First-principles data

Q: What does a dielectric-dependent hybrid + SOC give for a Sr0.5Ba0.5HfO3/LaYO3 heterostructure, pseudomorphic on LaYO3(001) (remark: this method failed a lab check: barrier for electrons)?
A: The conduction band discontinuity ΔEc (positive if higher in LaYO3) is 1.238 eV.

Q: What does HSE06 + SOC give for an AlSb0.125As0.875/GaSb0.125As0.875 heterostructure, pseudomorphic on GaAs(110)?
A: The conduction band discontinuity ΔEc (positive if higher in GaSb0.125As0.875) is -0.030 eV, the valence band discontinuity ΔEv (positive if higher in AlSb0.125As0.875) is -0.496 eV, the calculated band gap of AlSb0.125As0.875 is 1.599 eV and the calculated band gap of GaSb0.125As0.875 is 1.073 eV.

Q: What does HSE06 + SOC give for an AlP0.6875As0.3125/Ga0.8125In0.1875P heterostructure, pseudomorphic on GaAs(001)?
A: The conduction band discontinuity ΔEc (positive if higher in Ga0.8125In0.1875P) is 0.387 eV, the valence band discontinuity ΔEv (positive if higher in AlP0.6875As0.3125) is -0.419 eV, the calculated band gap of AlP0.6875As0.3125 is 1.880 eV and the calculated band gap of Ga0.8125In0.1875P is 1.849 eV.

Task: estimate the HSE06 + SOC result for an Al0.625Ga0.375As0.375P0.625/GaAs heterostructure, pseudomorphic on GaAs(001).
Answer: conduction band discontinuity ΔEc (positive if higher in GaAs) -0.012 eV, valence band discontinuity ΔEv (positive if higher in Al0.625Ga0.375As0.375P0.625) -0.547 eV, calculated band gap of Al0.625Ga0.375As0.375P0.625 1.864 eV and calculated band gap of GaAs 1.304 eV

Q: What does HSE06 + SOC give for an AlSb/GaSb0.875As0.125 heterostructure, pseudomorphic on InAs(001)?
A: The conduction band discontinuity ΔEc (positive if higher in GaSb0.875As0.125) is -0.535 eV, the valence band discontinuity ΔEv (positive if higher in AlSb) is -0.398 eV, the calculated band gap of AlSb is 1.419 eV and the calculated band gap of GaSb0.875As0.125 is 0.487 eV.

Task: estimate the HSE06 + SOC result for a Zn0.8125Hg0.1875Te/ZnTe heterostructure, pseudomorphic on ZnTe(001).
Answer: conduction band discontinuity ΔEc (positive if higher in ZnTe) 0.404 eV, valence band discontinuity ΔEv (positive if higher in Zn0.8125Hg0.1875Te) 0.139 eV, calculated band gap of Zn0.8125Hg0.1875Te 1.446 eV and calculated band gap of ZnTe 1.989 eV

Task: estimate the HSE06 + SOC result for an AlP/Ga0.1875Al0.8125P heterostructure, pseudomorphic on GaP0.875Sb0.125(110).
Answer: conduction band discontinuity ΔEc (positive if higher in Ga0.1875Al0.8125P) 0.109 eV, valence band discontinuity ΔEv (positive if higher in AlP) -0.113 eV, calculated band gap of AlP 2.195 eV and calculated band gap of Ga0.1875Al0.8125P 2.191 eV

Task: estimate the HSE06 + SOC result for Al0.9375Ga0.0625N/In0.125Al0.625Ga0.25N on AlN(10−10).
Answer: conduction band discontinuity ΔEc (positive if higher in In0.125Al0.625Ga0.25N) -0.920 eV, calculated band gap of Al0.9375Ga0.0625N 5.458 eV and calculated band gap of In0.125Al0.625Ga0.25N 3.983 eV

Q: What does HSE06 + SOC give for an InP0.75As0.25/InAs heterostructure, pseudomorphic on GaSb(001)?
A: The conduction band discontinuity ΔEc (positive if higher in InAs) is -0.350 eV, the valence band discontinuity ΔEv (positive if higher in InP0.75As0.25) is -0.156 eV, the calculated band gap of InP0.75As0.25 is 0.769 eV and the calculated band gap of InAs is 0.263 eV.

Q: What does a dielectric-dependent hybrid + SOC give for BiSc0.5Y0.5O3/La0.5Bi0.5Sc0.5Y0.5O3 on BiSc0.5Y0.5O3(001) (remark: this method failed a lab check: barrier for electrons)?
A: The conduction band discontinuity ΔEc (positive if higher in La0.5Bi0.5Sc0.5Y0.5O3) is 0.277 eV.

Task: estimate the HSE06 + SOC result for a GaSb0.25P0.75/Ga0.6875In0.3125P heterostructure, pseudomorphic on GaAs(001).
Answer: conduction band discontinuity ΔEc (positive if higher in Ga0.6875In0.3125P) 0.022 eV, valence band discontinuity ΔEv (positive if higher in GaSb0.25P0.75) 0.469 eV, calculated band gap of GaSb0.25P0.75 1.469 eV and calculated band gap of Ga0.6875In0.3125P 1.960 eV

Q: What does a dielectric-dependent hybrid + SOC give for K0.5Na0.5TaO3/Sr0.5Pb0.5Hf0.5Ti0.5O3 on SrTiO3(001) (remark: this method failed a lab check: barrier for electrons)?
A: The conduction band discontinuity ΔEc (positive if higher in Sr0.5Pb0.5Hf0.5Ti0.5O3) is 0.631 eV.

Q: What does HSE06 + SOC give for an Al0.0625In0.9375As/GaSb heterostructure, pseudomorphic on GaSb(001)?
A: The conduction band discontinuity ΔEc (positive if higher in GaSb) is 0.800 eV, the valence band discontinuity ΔEv (positive if higher in Al0.0625In0.9375As) is -0.570 eV, the calculated band gap of Al0.0625In0.9375As is 0.359 eV and the calculated band gap of GaSb is 0.589 eV.

Task: estimate the HSE06 + SOC result for MgS0.3125Se0.6875/Zn0.1875Cd0.8125S on Zn0.1875Cd0.8125S(001).
Answer: conduction band discontinuity ΔEc (positive if higher in Zn0.1875Cd0.8125S) -1.183 eV, valence band discontinuity ΔEv (positive if higher in MgS0.3125Se0.6875) -0.248 eV, calculated band gap of MgS0.3125Se0.6875 3.690 eV and calculated band gap of Zn0.1875Cd0.8125S 2.260 eV

Task: estimate the HSE06 + SOC result for In0.3125Al0.5625Ga0.125As/In0.625Ga0.375As0.875P0.125 on AlAs0.6875Sb0.3125(001).
Answer: conduction band discontinuity ΔEc (positive if higher in In0.625Ga0.375As0.875P0.125) -0.643 eV, valence band discontinuity ΔEv (positive if higher in In0.3125Al0.5625Ga0.125As) -0.283 eV, calculated band gap of In0.3125Al0.5625Ga0.125As 1.607 eV and calculated band gap of In0.625Ga0.375As0.875P0.125 0.681 eV

Q: What does HSE06 + SOC give for a Ga0.875Al0.125N/Ga0.3125Al0.6875N heterostructure, pseudomorphic on GaN(0001)?
A: The conduction band discontinuity ΔEc (positive if higher in Ga0.3125Al0.6875N) is 0.683 eV, the calculated band gap of Ga0.875Al0.125N is 3.466 eV and the calculated band gap of Ga0.3125Al0.6875N is 4.447 eV.

Task: estimate the HSE06 + SOC result for Cd0.25Mg0.75S0.1875Te0.8125/MgS0.1875Te0.8125 on CdTe(001).
Answer: conduction band discontinuity ΔEc (positive if higher in MgS0.1875Te0.8125) 0.363 eV, valence band discontinuity ΔEv (positive if higher in Cd0.25Mg0.75S0.1875Te0.8125) 0.117 eV, calculated band gap of Cd0.25Mg0.75S0.1875Te0.8125 2.196 eV and calculated band gap of MgS0.1875Te0.8125 2.677 eV

Q: What does HSE06 + SOC give for a Ga0.8125In0.1875P/GaP0.5625As0.4375 heterostructure, pseudomorphic on GaP(001)?
A: The conduction band discontinuity ΔEc (positive if higher in GaP0.5625As0.4375) is 0.038 eV, the valence band discontinuity ΔEv (positive if higher in Ga0.8125In0.1875P) is -0.261 eV, the calculated band gap of Ga0.8125In0.1875P is 2.075 eV and the calculated band gap of GaP0.5625As0.4375 is 1.851 eV.

Task: estimate the a dielectric-dependent hybrid + SOC result for a SrTi0.5Sn0.5O3/KNb0.25Ta0.75O3 heterostructure, pseudomorphic on SrTi0.5Sn0.5O3(001) (remark: this method failed a lab check: barrier for electrons).
Answer: conduction band discontinuity ΔEc (positive if higher in KNb0.25Ta0.75O3) -1.515 eV

Q: What does HSE06 + SOC give for a CdTe0.5625S0.4375/InSb0.75As0.25 heterostructure, pseudomorphic on In0.5Ga0.5Sb(110) (remark: a layer has next to no gap; this method failed a lab check: barrier for electrons)?
A: The conduction band discontinuity ΔEc (positive if higher in InSb0.75As0.25) is -0.153 eV.

Task: estimate the HSE06 + SOC result for a Zn0.125Cd0.8125Mg0.0625Se/CdSe heterostructure, pseudomorphic on GaSb(001).
Answer: conduction band discontinuity ΔEc (positive if higher in CdSe) -0.115 eV, valence band discontinuity ΔEv (positive if higher in Zn0.125Cd0.8125Mg0.0625Se) -0.025 eV, calculated band gap of Zn0.125Cd0.8125Mg0.0625Se 1.527 eV and calculated band gap of CdSe 1.388 eV

Task: estimate the HSE06 + SOC result for an Al0.625Ga0.375As0.875Sb0.125/Ga0.8125Al0.1875As heterostructure, pseudomorphic on GaAs(001).
Answer: conduction band discontinuity ΔEc (positive if higher in Ga0.8125Al0.1875As) -0.135 eV, valence band discontinuity ΔEv (positive if higher in Al0.625Ga0.375As0.875Sb0.125) 0.056 eV, calculated band gap of Al0.625Ga0.375As0.875Sb0.125 1.613 eV and calculated band gap of Ga0.8125Al0.1875As 1.534 eV

Task: estimate the a dielectric-dependent hybrid + SOC result for a PbZrO3/Ca0.5Sr0.5ZrO3 heterostructure, pseudomorphic on PbZrO3(001) (remark: this method failed a lab check: barrier for electrons).
Answer: conduction band discontinuity ΔEc (positive if higher in Ca0.5Sr0.5ZrO3) 1.198 eV

Task: estimate the HSE06 + SOC result for a Ga0.8125Al0.1875P/Al0.4375Ga0.5625As0.4375P0.5625 heterostructure, pseudomorphic on GaAs0.125P0.875(001).
Answer: conduction band discontinuity ΔEc (positive if higher in Al0.4375Ga0.5625As0.4375P0.5625) -0.122 eV, valence band discontinuity ΔEv (positive if higher in Ga0.8125Al0.1875P) -0.175 eV, calculated band gap of Ga0.8125Al0.1875P 2.210 eV and calculated band gap of Al0.4375Ga0.5625As0.4375P0.5625 1.912 eV